Within transition-state theory on optB88-vdW//r2SCAN+rVV10, the reaction [C8H18O3P]* + MoCl5 → Cl* + [C8H18O3P]MoCl4* at a full inhibitor layer of octylphosphonic acid (bound by OctPO3H2 → PC8H18O3* + ½ H2; 5.4 per nm²), less one molecule per cell, on clean tungsten (110) surface (1.48 nm² cell, gas at 10 Pa) (remark: not checked against measurements; from a constrained structure, not a true saddle; the adsorbed precursor is ionized, so this holds only at about one per cell; the reference layer relaxed to a lower form; with estimated vibrations) is found to have a log10 of the rate constant of the reaction from the adsorbed state in s⁻¹ (400 °C) of 11.2 and a log10 of the forward rate per site in s⁻¹, ignoring the reverse reaction (400 °C) of 4.1. The reaction MoOCl4 → MoOCl3* + Cl* on amorphous SiO2 with a surface F density of 4.1 nm⁻² (1.45 nm² cell, gas at 10 Pa) was studied in transition-state theory on ωB97M-V//r2SCAN+rVV10 (remark: r2SCAN+rVV10 missed its lab check on sticking probabilities; one patch of a glass that a learned potential made; the slab has a lower form; with estimated vibrations), where its log10 of the rate constant of the reaction from the adsorbed state in s⁻¹ (250 °C) equals -13.8. The reaction Ru(tmm)(CO)3 → Ru(CO)3* + tmm* (Ru(tmm)(CO)3 = tricarbonyl(trimethylenemethane)ruthenium) at a full inhibitor layer of butyltrihydroxysilane (bound by Si(nBu)(OH)3 → SiC4H11O3* + ½ H2; 5.4 per nm²) on clean copper (111) surface (1.48 nm² cell, gas at 10 Pa) was studied in transition-state theory on optB88-vdW//r2SCAN+rVV10 (remark: not checked against measurements; a surface atom is drawn up, over an unknown barrier; from a constrained structure, not a true saddle; its electronic state is in doubt; the reference layer relaxed to a lower form; with estimated vibrations), where its log10 of the rate constant of the reaction from the adsorbed state in s⁻¹ (250 °C) equals -22.2. The reaction O-[C2H6ClSi]* + HfCl4 → O-HfCl3* + [C2H6ClSi]Cl at a full inhibitor layer of dichlorodimethylsilane (bound by SiMe2Cl2 + H* → SiC2H6Cl* + HCl; 3.3 per nm²), less one molecule per cell, on amorphous HfO2 with 6.7 OH/nm² (1.19 nm² cell, gas at 10 Pa) was studied in transition-state theory on optB88-vdW//r2SCAN+rVV10 (remark: not checked against measurements; an unconfirmed saddle; one patch of a glass that a learned potential made; with estimated vibrations), where its log10 of the rate constant of the reaction from the adsorbed state in s⁻¹ (250 °C) equals -3.5. Within transition-state theory on rev-vdW-DF2//r2SCAN+rVV10, the reaction RuO4 → RuO4* (between the inhibitors) at a full inhibitor layer of 1-hexyne (bound by BuCCH → C6H9* + ½ H2; 6.3 per nm²), less one molecule per cell, on clean ruthenium (0001) surface (1.57 nm² cell, gas at 10 Pa) (remark: not checked against measurements; from a constrained structure, not a true saddle; the adsorbed precursor is ionized, so this holds only at about one per cell; the top may be a constrained point on the way into the layer; with estimated vibrations) is found to have a log10 of the rate constant of the reaction from the adsorbed state in s⁻¹ (250 °C) of 8.4. The reaction Si-H* + HfCp(NMe2)3 → Si-Hf(C5H5)(NMe2)2* + HNMe2 (HfCp(NMe2)3 = (cyclopentadienyl)tris(dimethylamido)hafnium) on (0001)-oriented β-Si3N4 surface exposing 6.0 Si-H sites/nm² and 6.0 NH sites/nm² (1.50 nm² cell, gas at 10 Pa) was studied in transition-state theory on rev-vdW-DF2//r2SCAN+rVV10 (remark: this method missed its lab check on sticking probabilities; a lower path may exist; with estimated vibrations), where its log10 of the rate constant of the reaction from the adsorbed state in s⁻¹ (250 °C) equals -9.4. Within transition-state theory on rev-vdW-DF2//r2SCAN+rVV10, the reaction Ru(cymene)(chd) → Ru(cymene)* + chd* (Ru(cymene)(chd) = (1,3-cyclohexadiene)(p-cymene)ruthenium) at a full inhibitor layer of aniline (bound by aniline → C6H6N* + ½ H2; 4.5 per nm²), less one molecule per cell, on bare TiN(100) (1.78 nm² cell, gas at 10 Pa) (remark: not checked against measurements; a structure isn't fully relaxed; from a constrained structure, not a true saddle; its electronic state is in doubt; the inhibitors move aside, over an unknown barrier; with estimated vibrations) is found to have a log10 of the rate constant of the reaction from the adsorbed state in s⁻¹ (250 °C) of -42.6.